DFT results

monoclinic zirconium oxide, (Ga_Zr + Va_O) complex, charge +2, spin 1/2, on the O site with 3 Zr at a mean 2.09 Å, about C1 symmetry, nucleus: Zr with 7 O at 2.04 to 2.30 Å, 4.47 Å from the atom with the most spin by DD-PBE0 on HSE06 geometries (remark: the isotropic part is numerically unsure by about 3 MHz; the isotropic part lacks core polarization) => isotropic component of the ⁹¹Zr hyperfine tensor -1.55 MHz
ordered Hf₀.₅Zr₀.₅O₂ (space group Pc), (La_Zr + Sr_Hf) complex, polar orthorhombic phase, Hf and Zr in alternate (001) planes, charge 0, spin 1/2, about C1 symmetry, nucleus: Zr with 8 O at 2.03 to 2.59 Å, 2.2 Å from the atom with the most spin by r2SCAN on HSE06 geometries (remark: the defect's images may have set the spin's place; the isotropic part is numerically unsure by about 3 MHz; the isotropic part lacks core polarization; in a test radical the isotropic part was over 25% off the all-electron value) => isotropic component of the ⁹¹Zr hyperfine tensor 11.5 MHz
alpha-quartz silicon dioxide (space group P3₂21), (Zr_Si + Fᵢ) complex, charge 0, spin 1/2, about C1 symmetry, nucleus: Zr with 4 O at 1.91 to 2.16 Å and 1 F at 2.07 Å, part of the defect, 2.16 Å from the atom with the most spin by HSE (remark: the isotropic part is numerically unsure by about 3 MHz; the isotropic part lacks core polarization) => isotropic component of the ⁹¹Zr hyperfine tensor 15.2 MHz
aluminum nitride, (Y_Al + Zr_Al) complex, charge -1, spin 1, about Cs symmetry, nucleus: Zr with 5 N at 2.10 to 2.79 Å, part of the defect and with the most spin by DD-PBE0 on HSE06 geometries (remark: hardly checked against measurements for such a metal; sensitive to the k-mesh; much of the isotropic part may be the PAW potential's error; the isotropic part is numerically unsure by about 3 MHz; the orbital term is left out, and may be large; the isotropic part lacks core polarization) => isotropic component of the ⁹¹Zr hyperfine tensor 15.1 MHz